Computed values

Compound, Space group, System, Functional, Remark, Result
Ru3RhSn8 intermetallic, P422, "(100)-plane biaxial strain: +2%, cell clamped out of plane", MACE-MPA-0 (machine-learned potential), without LO-TO splitting, highest-frequency Γ mode without LO–TO splitting 155 1/cm
Be4CdSSe4, Imm2, -, PBEsol+D3(BJ), -, directionally averaged hole effective mass (harmonic mean) 0.400 m_e
Cs2La2SSe3, P3m1, +0.75% biaxial strain in the (0001) plane, DFT-r2SCAN, -, static dielectric constant 12.1
PSeTa, Immm, -, DFT (LDA), -, density of states within about 0.4 eV of the Fermi energy 0.431 states/eV per atom